Computed values

Q: What does DFT (PBEsol) give for monoclinic ordered Ge₀.₅Si₀.₅O₂(010) surface [P2₁/c] (8.6-Å-thick slab)?
A: The surface energy per unit area is 1.17 J/m^2.

Q: What does DFT (PBE) give for stage-1 LiC₆(10-10) surface (3.7-Å-thick slab) (remark: doubtful: it includes the strain energy of another functional's geometry)?
A: The surface energy per unit area is 3.61 J/m^2.

Task: estimate the DFT (PBEsol) result for trigonal FeNiTe₂(11-20) surface [P-3m1] (3.9-Å-thick slab) (remark: doubtful).
Answer: surface energy per unit area 0.41 J/m^2

Q: What does SevenNet-l3i5 (machine-learned potential) give for rutile-type silicon dioxide(110) surface (5.9-Å-thick slab)?
A: The surface energy per unit area is 0.88 J/m^2.
Measurements on SiO2 (phase not stated) find a mean surface energy of 0.2577 J/m² (powder, filler surface in air, sum of dispersion and polar components, gravimetric wetting measurement).

Q: What does PW91 give for orthorhombic Li₂HOI(001) surface [Pnma] (9.7-Å-thick slab) (remark: doubtful: it includes the strain energy of another functional's geometry)?
A: The surface energy per unit area is 0.20 J/m^2.

Task: estimate the DFT (r2SCAN) result for the (11-20) surface of TaMoCN [P3m1] (7.3 Å film).
Answer: surface energy per unit area 2.77 J/m^2

Q: What does MACE-MPA-0 (machine-learned potential) give for the (010) surface of Si2CGe [Cm] (3.4 Å film)?
A: The surface energy per unit area is 0.77 J/m^2.

Task: estimate the DFT (r2SCAN) result for rhombohedral ordered CuIn₀.₅Al₀.₅O₂(11-20) surface [R-3m] (4.6-Å-thick slab) (remark: doubtful: it includes the strain energy of another functional's geometry).
Answer: surface energy per unit area 1.12 J/m^2

Task: estimate the PBEsol+D3(BJ) result for trigonal Cd₂AsBr(11-20) surface [P3m1] (8.9-Å-thick slab) (remark: doubtful: it includes the strain energy of another functional's geometry).
Answer: surface energy per unit area 0.33 J/m^2

Task: estimate the PET-OMAD-S (machine-learned potential) result for the (11-20) surface of Si5C [P3m1] (7.2 Å film).
Answer: surface energy per unit area 1.04 J/m^2

Q: What does DFT (PBEsol) give for monoclinic ordered In₀.₂₅Ga₀.₂₅Al₀.₅P(010) surface [Cm] (3.9-Å-thick slab)?
A: The surface energy per unit area is 0.70 J/m^2.

Q: What does EAM (force field) give for tetragonal CoPd₂Ni₂(110) surface [I4mm] (3.7-Å-thick slab)?
A: The surface energy per unit area is 1.76 J/m^2.

Q: What does PBE+D3(BJ) give for orthorhombic InGaAlSb₃(010) surface [Imm2] (6.7-Å-thick slab) (remark: doubtful: it includes the strain energy of another functional's geometry)?
A: The surface energy per unit area is 0.66 J/m^2.

Task: estimate the PET-OMat-S (machine-learned potential) result for orthorhombic WMo₂(010) surface [Fmmm] (8.9-Å-thick slab).
Answer: surface energy per unit area 2.92 J/m^2

Task: estimate the SevenNet-l3i5 (machine-learned potential) result for monoclinic La₃LuO₆(010) surface [Cm] (3.8-Å-thick slab).
Answer: surface energy per unit area 0.69 J/m^2

Q: What does optB88-vdW give for bcc iron(111) surface [Im-3m] (5.6-Å-thick slab) (remark: doubtful: it includes the strain energy of another functional's geometry)?
A: The surface energy per unit area is 3.21 J/m^2.
In experiments on Fe (Im-3m), the mean surface energy is 2.17 J/m².

Q: What does DFT-LDA give for the (110) surface of zinc-blende BP [F-43m] (6.4 Å film)?
A: The surface energy per unit area is 2.39 J/m^2.

Task: estimate the DFT (r2SCAN) result for trigonal ordered Hf₀.₅Ti₀.₅N(10-10) surface [P-3m1] (5.3-Å-thick slab) (remark: doubtful: it includes the strain energy of another functional's geometry).
Answer: surface energy per unit area 1.77 J/m^2

Q: What does DFT (PBEsol) give for the (100) surface of FeCoB2 [Pmn21] (6.0 Å film)?
A: The surface energy per unit area is 3.44 J/m^2.

Q: What does DFT (r2SCAN) give for wurtzite cadmium(II) oxide(11-20) surface (3.6-Å-thick slab)?
A: The surface energy per unit area is 0.72 J/m^2.
Experimentally, CdO (Fm-3m) has a mean surface energy of 0.5 J/m² (rough surface enthalpy from heat of dissolution of powder, heat of solution calorimetry).

Task: estimate the DFT (PBE) result for hexagonal Ru₃Cu(11-20) surface [P-6m2] (6.8-Å-thick slab).
Answer: surface energy per unit area 2.79 J/m^2

Q: What does DFT (r2SCAN) give for orthorhombic magnesium orthostannate(100) surface [Pbam] (10.4-Å-thick slab)?
A: The surface energy per unit area is 1.78 J/m^2.

Task: estimate the PET-OMat-S (machine-learned potential) result for the (010) surface of MnIrSi [Pnma] (7.7 Å film).
Answer: surface energy per unit area 2.22 J/m^2

Task: estimate the PBE+D3(BJ) result for the (110) surface of LiCuH2 [I-42d] (7.5 Å film) (remark: doubtful: it includes the strain energy of another functional's geometry).
Answer: surface energy per unit area 0.95 J/m^2

Task: estimate the DFT (PBEsol) result for the (001) surface of WMo2Si6 [C222] (19.7 Å film).
Answer: surface energy per unit area 2.21 J/m^2

Q: What does SevenNet-l3i5+D3(BJ) (machine-learned potential) give for trigonal Cd₂ZnTe₃(11-20) surface [P3m1] (4.6-Å-thick slab)?
A: The surface energy per unit area is 0.31 J/m^2.

Q: What does DFT-LDA give for the (100) surface of R-Nb2O5 [C2/m] (6.4 Å film) (remark: doubtful: it includes the strain energy of another functional's geometry)?
A: The surface energy per unit area is 0.97 J/m^2.

Q: What does PBE+D3 give for alpha-quartz germania(0001) surface [P3₂21] (7.6-Å-thick slab) (remark: doubtful: it includes the strain energy of another functional's geometry)?
A: The surface energy per unit area is 1.08 J/m^2.

Q: What does PET-OMAD-S (machine-learned potential) give for orthorhombic ScNbSi₂(010) surface [Pmc2₁] (5.2-Å-thick slab)?
A: The surface energy per unit area is 1.92 J/m^2.

Q: What does DFT (PBE) give for cubic V₄GaS₈(001) surface (9.8-Å-thick slab)?
A: The surface energy per unit area is 0.27 J/m^2.

Task: estimate the DFT (PBEsol) result for rhombohedral RbCd₄As₃(11-20) surface [R-3m] (11.2-Å-thick slab).
Answer: surface energy per unit area 0.42 J/m^2

Q: What does PET-OMat-S (machine-learned potential) give for hexagonal dinickel phosphide(10-10) surface [P-62m] (5.0-Å-thick slab)?
A: The surface energy per unit area is 1.38 J/m^2.